Na3SeO4F (space group I4/mcm) was studied in PBEsol, where its mean electron effective mass equals 0.58 m_e.